crystal	symmetry	system	functional	remark	E_vac − E_CBM [eV]
Sn₂GeSi₃P₆	-	2D form	PBE0@PBE	doubtful	3.52
thallium gallium selenide(100) surface	I4/mcm	15.6 Å film	LDA	-	5.23
AgAlS2	P3m1	(11-20) surface, 5.2 Å film	r2SCAN	-	4.34
ScAlN₂(112̄0) surface	P3m1	8.3 Å film	vdW-DF-C09	-	2.01
WMoSe₄	Pmmn	2D form, 3 layers	HSE06@PBE	-	3.58
boron nitride	-	2D form	HSE06	-	1.00
cubic Na3SbSe4	I-43m	(001) surface, 14.8 Å film	PBEsol	-	4.54
indium monoarsenide	-	thin film exposing the (110) face, about 9 Å thick	PBE+D3(BJ)	-	4.02